Computed values

RPBE ΔSCF on r2SCAN+rVV10 geometries run on bare Mo(110), C atom (in CH3O; bonded to 3 H and O) of reacted Si(nPr)(OMe)3 (split into C5H13O2Si (on Mo) and CH3O (on Mo)), coverage 0.65 per nm² (remark: not checked against measurements; other products may be lower) finished: core-level C 1s binding-energy shift (relative to C bonded to 3 H and O in gaseous Si(nPr)(OMe)3, after adding the adsorbate-free surface's work function) = -1.45 eV
PBEsol ΔSCF on r2SCAN+rVV10 geometries run on dehydrated amorphous SiO2 surface exposing strained silicon atoms and bearing 1.4 free OH groups per square nanometer, C atom (in C8H11O2Si; bonded to 2 C and Si) of reacted SiPh(OMe)3 (split into C8H11O2Si (on O) and CH3O (on Si)), coverage 0.69 per nm² (remark: not checked against measurements; one small patch, and a learned potential made the glass; the surface is metastable, as it has a lower form; other products may be lower) finished: core-level C 1s binding-energy shift (relative to C bonded to 2 C and Si in gaseous SiPh(OMe)3) = -0.57 eV
HSE06 ΔSCF on r2SCAN+rVV10 geometries run on hydroxylated monoclinic HfO2(-111), with 2.3 terminal OH and 2.3 bridging OH per nm², C atom (in C9H24HfN3; bonded to 3 H and N; one of 3 alike) of the adsorbed product of the step O-H* + Hf(NEtMe)4 → O-Hf(NEtMe)3* + HNEtMe, coverage 0.76 per nm² (remark: not checked against measurements; the product may have lower forms) finished: C 1s core-level shift relative to C bonded to 3 H and one N in gas-phase Hf(NEtMe)4 = -0.05 eV
RPBE ΔSCF on r2SCAN+rVV10 geometries run on Ir(111), with a quarter layer of O in fcc hollows (2×2), C atom (bonded to 3 H and C; 2.7 Å above the adsorbate-free surface's top heavy atom) of intact adsorbed Ru(EtCp)2, coverage 0.98 per nm² (remark: not checked against measurements; partly dissociated, with a bond stretched by over 18%; the hole is probably overscreened in this small cell) finished: core-level C 1s binding-energy shift (relative to C bonded to 3 H and C in gaseous Ru(EtCp)2, after adding the adsorbate-free surface's work function) = -0.06 eV
PBEsol ΔSCF on r2SCAN+rVV10 geometries run on 2×1-reconstructed Si(100) slab with both atoms of every dimer singly F-terminated, C atom (in C2H6Al; bonded to 3 H and Al; one of 2 alike) of reacted AlMe3 (split into C2H6AlF (with F from the slab, on F) and CH3 (on Si)), coverage 0.85 per nm² (remark: not checked against measurements; other products may be lower) finished: shift in C 1s binding energy from that of C bonded to 3 H and Al in gaseous trimethylaluminum (TMA) = -0.57 eV
PBEsol ΔSCF on r2SCAN+rVV10 geometries run on bare α-Al2O3(0001), C atom (bonded to 2 H, C and Zn, and to Al of the surface; C-C 1.54 Å, C-Zn 2.02 Å, C-surface Al 2.31 Å) of intact adsorbed ZnEt2, coverage 0.73 per nm² (remark: not checked against measurements; at best metastable, as a reacted form is lower) finished: core-level C 1s binding-energy shift (relative to C bonded to 2 H, C and Zn in gaseous ZnEt2) = 0.56 eV
PBEsol ΔSCF on r2SCAN+rVV10 geometries run on Ru(0001)-(2×2) with 0.25 ML of O in hcp sites, C atom (bonded to 3 H and N; one of 10 alike) of intact adsorbed Ta(NMe2)5, coverage 0.99 per nm² (remark: not checked against measurements; the hole is probably overscreened in this small cell) finished: C 1s CLS vs. C bonded to 3 H and N in gaseous pentakis(dimethylamido)tantalum(V), aligned to the vacuum level by adding the adsorbate-free slab's work function = 0.24 eV
r2SCAN ΔSCF run on 4H-SiC (space group P63mc), Ge on Si's site next to a vacancy of C, 4H polytype, charge +2, on the C site with 4 Si at 1.89 Å and the Si site with 4 C at 1.89 to 1.90 Å, atom: C with 3 Si at 1.87 to 1.91 Å and 1 Ge at 1.95 Å, 2.0 Å from the defect (remark: such values missed their lab check) finished: ΔEB(C 1s) relative to the same site in the perfect lattice = 0.85 eV, C 1s XPS chemical shift vs. the mean of all carbon sites in the defect-free crystal = 0.88 eV, initial-state contribution to the C 1s core-level shift relative to the same site in the perfect crystal = 1.07 eV, screening contribution to the C 1s binding-energy shift with respect to the corresponding site in the pristine crystal = -0.22 eV